Simulation summary

r²SCAN gives ZrN (Fm-3m) (under equibiaxial tensile strain in the (111) plane, relaxed along the normal) (remark: past the first instability in r2SCAN) a length of the most stretched Zr–N bond at 20% biaxial strain of 2.408 angstrom.